| compound | space group | method | remark | result |
|---|---|---|---|---|
| orthorhombic NbWRu₂Rh₂ | Imm2 | DFT (r2SCAN) | - | density of states within about 0.2 eV of the Fermi energy 1.243 states/eV per atom |
| tetragonal NbCu₂Al | P4/mmm | rSCAN | doubtful | density of states within about 0.2 eV of the Fermi energy 0.514 states/eV per atom; average Fermi velocity 5.701 10⁵ m/s |
| cubic ZnIr₂Ge | Fm3̄m | DFT (r2SCAN) | - | density of states within about 0.2 eV of the Fermi energy 0.382 states/eV per atom; average Fermi velocity 3.667 10⁵ m/s |
| tetragonal Hf₂IrRhPd₂Ga₂ | P4̄m2 | hybrid DFT (HSE06) | - | density of states within about 0.2 eV of the Fermi energy 0.421 states/eV per atom |